Li2S(111) grown on Na2Se(111)
functional: r²SCAN+rVV10
work per unit area to separate the interface into two free surfaces: 0.35 J/m²
minimum distance across the interface d_min: 2.45 Å
interfacial dipole energy: 0.35 eV

InAs/Al0.625Ga0.375Sb interface, strained to InAs (001)
functional: HSE06 + spin-orbit coupling
conduction-band offset (Al0.625Ga0.375Sb minus InAs): 1.370 eV
valence-band offset (InAs minus Al0.625Ga0.375Sb): -0.388 eV
calculated energy gap of InAs: 0.300 eV
calculated energy gap of Al0.625Ga0.375Sb: 1.282 eV